RPBE ΔSCF on r2SCAN+rVV10 geometries predicts that a B atom (bonded to 4 H and B) of intact adsorbed B2H6 on clean W(110) (surface coverage 0.88 nm⁻²) (remark: its lab check passed, but had no case like this; partly dissociated, with a bond stretched by over 18%; at best metastable, as a reacted form is lower) has a B 1s core-level binding energy relative to E_F (calibrated against one experimental peak) of 189.09 eV.
r2SCAN ΔSCF on r2SCAN+rVV10 geometries gives a B atom (in B2H5; bonded to 3 H and B, and to Si of the surface) of the adsorbed product of the step Si-H* + B2H6 → Si-B2H5* + H2 on hydrogen-passivated Si(100)-2×1 surface with a single H on every dimer atom (surface coverage 0.85 nm⁻²) (remark: its lab check passed, but had no case like this; the product may have lower forms; less sure, as electrons probably drifted into a level that the hole pulls down) a B 1s binding energy (referenced to the vacuum level of the adsorbate-free surface, calibrated to one measured line) of 194.57 eV.
r2SCAN ΔSCF on r2SCAN+rVV10 geometries gives a B atom (bonded to 3 Cl, and to Ni of the surface) of intact adsorbed BCl3 on clean NiAl(110) (surface coverage 1.08 nm⁻²) (remark: its lab check passed, but had no case like this) a B 1s core-level binding energy relative to E_F (calibrated against one experimental peak) of 191.21 eV.
HSE06 ΔSCF on r2SCAN+rVV10 geometries gives a B atom (in B2H6; bonded to 4 H, and to Hf of the surface) of reacted B2H6 (rearranged) on bare monoclinic HfO2(-111) (coverage 0.76 per nm²) (remark: its lab check passed, but had no case like this; other products may be lower) a B 1s binding energy (referenced to the vacuum level of the adsorbate-free surface, calibrated to one measured line) of 193.47 eV.
PBEsol ΔSCF on r2SCAN+rVV10 geometries predicts that a B atom (bonded to 3 C, and to O of the surface) of intact adsorbed BMe3 on OH-terminated amorphous Al2O3 (7.2 OH nm⁻²) (surface coverage 0.90 nm⁻²) (remark: its lab check passed, but had no case like this; one small patch, and a learned potential made the glass; the surface is metastable, as it has a lower form) has a B 1s binding energy (referenced to the vacuum level of the adsorbate-free surface, calibrated to one measured line) of 194.04 eV.
PBEsol ΔSCF on r2SCAN+rVV10 geometries predicts that a B atom (bonded to 3 F, and to O of the surface) of intact adsorbed BF3 on dried amorphous SiO2, with strained, exposed Si and 1.4 free OH per nm² (coverage 0.69 per nm²) (remark: its lab check passed, but had no case like this; one small patch, and a learned potential made the glass; the surface is metastable, as it has a lower form; at best metastable, as a reacted form is lower) has a B 1s binding energy (referenced to the vacuum level of the adsorbate-free surface, calibrated to one measured line) of 199.52 eV.
r2SCAN ΔSCF on r2SCAN+rVV10 geometries predicts that a B atom (bonded to 3 Cl, and to Rh of the surface) of intact adsorbed BCl3 on clean Rh(111) (surface coverage 1.01 nm⁻²) (remark: its lab check passed, but had no case like this; at best metastable, as a reacted form is lower) has a B 1s core-level binding energy relative to E_F (calibrated against one experimental peak) of 190.91 eV.
r2SCAN ΔSCF on HSE06+D3(BJ) geometries predicts that the mean line of the regular B atoms inside the h-BN in a stack of h-BN on monolayer WSe2 (remark: one small model of the interface) has a core-level B 1s binding energy (from the valence band maximum of monolayer WSe2, calibrated to one measured line) of 189.93 eV.
r2SCAN ΔSCF on r2SCAN+rVV10 geometries predicts that a B atom (in BCl2; bonded to 2 Cl, and to N of the surface) of reacted BCl3 (split into BCl2 (on N) and Cl (on Ga)) on bare GaN(10-10) (coverage 1.01 per nm²) (remark: its lab check passed, but had no case like this; other products may be lower; less sure, as electrons probably drifted into a level that the hole pulls down) has a B 1s binding energy (referenced to the vacuum level of the adsorbate-free surface, calibrated to one measured line) of 197.62 eV.
PBEsol ΔSCF on r2SCAN+rVV10 geometries predicts that a B atom (in B2H5; bonded to 3 H and B, and to 3 Ru of the surface) of reacted B2H6 (split into B2H5 (on Ru) and H (on Ru)) on bare Ru(0001) (coverage 0.99 per nm²) (remark: its lab check passed, but had no case like this; other products may be lower) has a B 1s core-level binding energy relative to E_F (calibrated against one experimental peak) of 189.38 eV.
PBEsol ΔSCF on r2SCAN+rVV10 geometries predicts that a B atom (in B2H6; bonded to 3 H, and to O of the surface) of reacted B2H6 (rearranged) on clean m-ZrO2(-111) (surface coverage 0.75 nm⁻²) (remark: its lab check passed, but had no case like this; other products may be lower) has a B 1s binding energy (referenced to the vacuum level of the adsorbate-free surface, calibrated to one measured line) of 195.58 eV.